First-principles data

LDA predicts that a neutral Nb monovacancy in NbPtGe in No. 187 (pure-element reservoirs, 36-atom supercell) (remark: doubtful: it includes the strain energy of another functional's geometry) has a formation energy of 0.8 eV. BEEF-vdW gives the (110) facet of IrPdCuGa in No. 216 (10.6 Å slab) a work function φ of 5.1 eV. HSE06 gives the (010) facet of MgCdZnTe3 in No. 44 (11.2 Å slab) a specific surface energy of 0.3 J/m². HSE06 predicts that ordered Ge0.125Si0.875 in No. 115 has a calculated maximum gap around the Fermi energy of 1.106 eV and a calculated HOMO-LUMO energy gap ΔEHL of 1.106 eV. SevenNet-l3i5 (machine-learned potential) gives a neutral Cu monovacancy in FePtCu in No. 44 (pure-element reservoirs, 27-atom supercell) (remark: doubtful: it relaxed to a cell whose proportions differ from the given one's by over 8%) a formation energy of 0.9 eV. r2SCAN predicts that the (10-10) facet of ScZr2Zn6 in No. 191 (6.4 Å slab) has a N(E) within ~0.2 eV of EF of 0.883 states/eV per atom. mBEEF predicts that the (11-20) facet of CaMgAu2 in No. 166 (4.7 Å slab) has a N(E) within ~0.2 eV of EF of 0.442 states/eV per atom. TM gives MnFe3Se4F4 in P3m1 a N(E) within ~0.4 eV of EF of 0.741 states/eV per atom, a spin polarization near EF of -18.26 % and a largest local spin magnetic moment μ_spin of 3.711 μB. PBEsol predicts that Mn substituting for Ge in Cu2ZnGeTe4 in I-4 (1 in 4) (remark: doubtful: the moment doesn't fit the electron count, so bands are partly filled on this k-mesh) has a net spin magnetic moment per cell of 3.224 μB and a largest local spin magnetic moment μ_spin of 3.723 μB. r2SCAN predicts that Au substituting for Mg in SrMg2In9 in P4/mmm (1 in 8) has a N(E) within ~0.4 eV of EF of 0.397 states/eV per atom. HSE06 gives a Bi substitutional on Sn (next to 2 S and 4 Se) in Pb3Sn2S4Se in No. 107 (1/10 substitution) (remark: doubtful: the k-points may have missed a band edge, or a crossing of bands) a calculated maximum gap around the Fermi energy of 0.344 eV. TM gives As substituting for Se (site 4 of 6) in MgCd3Zn2Se6 in Cm (1 in 18) (remark: doubtful: it includes the strain energy of another functional's geometry) a ΔE_sub of 2.3 eV.